r2SCAN+rVV10 gives amorphous Ge39Se53S8 (remark: a learned potential made the glass; this method failed its lab check; its conductivities tend to be low) a Allen-Feldman thermal conductivity (100 K) of 0.151 W/(m K), a Allen-Feldman thermal conductivity (150 K) of 0.163 W/(m K), a Allen-Feldman thermal conductivity (200 K) of 0.168 W/(m K), a Allen-Feldman thermal conductivity (250 K) of 0.170 W/(m K), a Allen-Feldman thermal conductivity (400 K) of 0.174 W/(m K) and a Allen-Feldman thermal conductivity (500 K) of 0.174 W/(m K). r2SCAN meta-GGA gives non-crystalline Si19Ti11W70 (remark: a learned potential made the glass; some cells are partly ordered; this method failed its lab check) a total thermal conductivity at 300 K of 4.69 W/(m K), an electronic thermal conductivity at 300 K of 4.20 W/(m K) and a vibrational thermal conductivity at 300 K of 0.48 W/(m K). r2SCAN+rVV10 predicts that Hf0.46Zr0.29Ba0.25O1.75 glass (remark: a learned potential made the glass; this method failed its lab check; its conductivities tend to be low) has a Allen-Feldman thermal conductivity at 300 K of 0.653 W/(m K) and a thermal diffusivity at 300 K of 0.301 mm²/s. HSE06 hybrid DFT gives an iridium substitutional on silicon (IrSi) in Si–N glass (42.9 at.% Si and 57.1 at.% N) (remark: this method missed its lab check in oxides; a learned potential made the glass) a standard deviation over sites of the vertical level above valence band (charge +1 to 0) of 0.30 eV, a standard deviation over sites of the vertical level above valence band (charge 0 to -1) of 0.24 eV, a standard deviation over sites of the vertical level above valence band (charge -1 to 0) of 0.25 eV, a standard deviation over sites of the vertical level above valence band (charge -1 to -2) of 0.71 eV, a standard deviation over sites of the vertical level above valence band (charge -2 to -1) of 0.43 eV and a standard deviation over sites of the vertical level above valence band (charge -3 to -2) of 0.53 eV.